We ran PET-MAD-S 1.6 (machine-learned potential) on W$_3$Zr$_4$N$_7$ (space group C2/m) and found that its bulk elastic modulus is 205 GPa. When SnSi3C4 (space group Cm) is calculated with GFN1-xTB (tight binding), the bulk elastic modulus is 191 GPa. When Cu is calculated with MACE-MPA-0 (machine-learned potential), the bulk elastic modulus is 131 GPa. In the lab, it shows a bulk modulus of 138 GPa (fcc). We ran r²SCAN+rVV10 on AuInO2 (space group R-3m) and found that its bulk elastic modulus is 145 GPa. When Sn$_2$Ce$_3$Ca$_3$ (space group Pmmm) is calculated with PET-OMat-S (machine-learned potential), the bulk elastic modulus is 32 GPa. When ordered TlCl$_{0.5}$I$_{0.5}$ (space group P4/mmm) is calculated with r2SCAN, the bulk elastic modulus is 18 GPa. When Na2PdAs2 (space group Cmcm) is calculated with PBE, the bulk elastic modulus is 26 GPa. We ran PET-OMat-S+D3(BJ) (machine-learned potential) on Zn$_2$GeP$_2$Br$_2$ (space group C2) and found that its bulk elastic modulus is 29 GPa. When ordered Mg$_{0.5}$Zn$_{0.5}$O (space group Cm) is calculated with PBEsol, the bulk elastic modulus is 131 GPa. We ran GFN1-xTB (tight binding) on ordered AlP$_{0.4}$As$_{0.6}$ (space group R3m) and found that its bulk elastic modulus is 68 GPa. When Ca$_2$BaF$_6$ (space group P$\bar{3}$m1) is calculated with PET-MAD-S 1.6 (machine-learned potential), the bulk elastic modulus is 74 GPa. When CoRuSi$_4$ (space group P4/mmm) is calculated with MACE-MPA-0 (machine-learned potential), the bulk elastic modulus is 166 GPa. We ran PBE on Ag$_3$As (space group P6$_3$/mmc) and found that its bulk elastic modulus is 79 GPa. When Si (at 3 GPa) is calculated with CHGNet 0.3.0 (machine-learned potential), the bulk elastic modulus is 125 GPa. When Si (diamond structure, Fd-3m) at ambient pressure is measured, the bulk modulus is 102 GPa (single crystal). When Mg2HgZnO4 (space group Imm2) is calculated with MACE-MPA-0 (machine-learned potential), the bulk elastic modulus is 122 GPa. When AlZnPdLu (space group F$\bar{4}$3m) is calculated with PW91, the bulk elastic modulus is 108 GPa.